Calculated properties

When the thermal ALD recipe for Cu on Cu(111) (Cu(acac)2 dose, purge, H2 dose, purge) (doses: 10 Pa for 2 s then 100 Pa for 10 s, with 5 s purges, acac: acetylacetonate) is calculated with a mean-field microkinetic model on rev-vdW-DF2 (worse than guessing on published processes) (remark: this model missed its lab check; the precursor already loosens a ligand as it lands; the model has no sink for the precursor's carbon, so any that stays limits growth; no growth of Cu; that may be false, as this functional puts deposition too far uphill; a gap in growth may be false, as a full layer can jam in the model), the net Cu loading per cycle at T = 200 °C is 0.066 atoms/nm².